DFT results

compound	space group	case	theory	remark	ΔE_f [eV]
Ru₅Rh	P-6m2	neutral interstitial N atom, 54-atom cell, Rh-rich	PBEsol	doubtful	1.87
Hf₂AlN MAX phase	-	neutral interstitial H atom, 32-atom cell, from the pure elements	OFR2	doubtful: it includes the strain energy of another functional's geometry	-0.12
Pt₉Sn₂Bi	P4/mmm	neutral Sn antisite on the Pt site (site 3 of 4), 24-atom cell, from the pure elements	PET-OMat-S (machine-learned potential)	-	1.49
Sc₄InS₂	Cmcm	neutral Sc vacancy (10-fold site), 28-atom cell, from the pure elements	HSE06	doubtful: it includes the strain energy of another functional's geometry	2.19
Cd₈STe₇	Amm2	neutral S antisite on the Te site (site 2 of 4), 32-atom cell, from the pure elements	PET-OMAD-S (machine-learned potential)	-	-0.14
Nb₂FeB₂	P4/mbm	neutral B self-interstitial, 30-atom cell, from the pure elements	PBEsol	-	0.69
Mg3Pb4S3Se4	R3m	neutral Pb vacancy (site 1 of 4), 42-atom cell, from the pure elements	optPBE-vdW	doubtful: it includes the strain energy of another functional's geometry	1.69
Ni₃Si₄	P-1	neutral Ni vacancy (8-fold site), 35-atom cell, Ni-rich	SevenNet-l3i5 (machine-learned potential)	-	1.86
Y₃Sb	P1	neutral interstitial H atom, 32-atom cell, Y-rich	MACE-MPA-0 (machine-learned potential)	-	-1.09
Zr4TiN5	I4/m	neutral N interstitial, 30-atom cell, from the pure elements	PBEsol	-	2.46
CdZn₆O₇	C2	neutral O vacancy (site 2 of 4), 28-atom cell, from the pure elements	r2SCAN+D4	-	4.24
CaIr₂SiGe	I4mm	neutral Ca vacancy, 25-atom cell, from the pure elements	MS1	doubtful: it includes the strain energy of another functional's geometry	3.51